Simulation summary

ordered Cs<sub>0.75</sub>Rb<sub>0.25</sub>Cl (space group Cmmm); DFT (LDA) (remark: doubtful: it includes the strain energy of another functional's geometry); ΔE<sub>f</sub>: -2.15 eV per atom
CdSiCl6 (space group R-3); DFT (LDA); electron band mass: 0.44 mₑ
ZnHg2Te3 (space group I212121); DFT-r2SCAN; ΔE<sub>f</sub>: -0.21 eV per atom
LaZnAl (space group Imm2), biaxially strained by -2% in the (001) plane; TM; near-Fermi-level density of states (DOS, window half-width ≈ 0.2 eV): 0.609 states/eV per atom
Ru<sub>2</sub>ZrN (space group Cmmm); rev-vdW-DF2 (remark: doubtful); Fermi velocity averaged over the Fermi surface: 3.566 10⁵ m/s
GaAlAs2 (space group Pmm2); DFT-r2SCAN; aggregate shear-wave velocity V<sub>S</sub>: 3.206 km/s; Debye temperature from elastic constants: 373.4 K
Bi<sub>2</sub>GaO<sub>4</sub>F (space group C2/m); TASK; hole effective mass (harmonic mean over directions): 1.098 mₑ
YScB<sub>4</sub> (space group P6/mmm); DFT-r2SCAN; bulk resistivity × MFP, c direction: 13.47 10⁻¹⁶ Ω m²
Hf3GeO8 (space group Pmmm); mBJ; theoretical smallest valence-to-conduction band gap at the same k-point: 3.354 eV
ordered Sc<sub>0.5</sub>Al<sub>0.5</sub>N (space group P-4m2), pressurized to 3 GPa; DFT-PBEsol (remark: without LO-TO splitting); highest-frequency Γ mode without LO–TO splitting: 667 cm-1
antiperovskite Sr<sub>3</sub>SnO, under uniaxial strain of +0.8% in the [001] direction; PBEsol+D3 (remark: without LO-TO splitting); highest-frequency Γ mode without LO–TO splitting: 273 cm-1
Ti<sub>4</sub>CrC<sub>4</sub> (space group I4/m); PET-OMat-S (machine-learned potential); bulk modulus K: 203 GPa